orthorhombic AlZnON in Pmc21 was studied in r²SCAN+rVV10, where its bulk modulus B equals 175 GPa.

Within r²SCAN, tetragonal CaCu2O2 (calcium copper oxide) in I41/amd is found to have a bulk modulus B of 92 GPa.

Within r²SCAN, rhombohedral Li2Cu3Si (lithium copper silicide) in R-3m is found to have a bulk modulus B of 91 GPa.

orthorhombic AgMg2AlS4 (silver magnesium aluminum sulfide) in Pmn21 was studied in r²SCAN+rVV10, where its bulk modulus B equals 66 GPa.